Rh9MnV2 (P4/mmm) / r2SCAN / elastic constant C11: 394 GPa / elastic constant C12: 185 GPa / elastic constant C13: 180 GPa / elastic constant C33: 389 GPa / elastic constant C44: 180 GPa / elastic constant C66: 198 GPa
PtBeF6 (R-3) / r2SCAN / theoretical energy band gap: 2.80 eV
ReTl2Br2F4 (C2/m) / r2SCAN+rVV10 / absolute value of the spin moment μS at the Re site (SOC included): 1.38 Bohr magnetons
HfK2Br5Cl (I4mm) / r2SCAN+rVV10 / average QTAIM charge of K: 0.89 e / average QTAIM charge of Hf: 2.35 e / average QTAIM charge of Br: -0.68 e / average QTAIM charge of Cl: -0.71 e